We ran r2SCAN with HSE06 band edges on a W-for-La substitution in rhombohedral LaAlO3 and found that its zero-phonon line energy E_ZPL for capture of a hole by the defect with charge +2 is 2.82 eV, its d_FC (hole capture, initial charge state +2) is 1.70 eV and its PL FWHM (300 K, hole capture, initial charge +2) is 0.76 eV.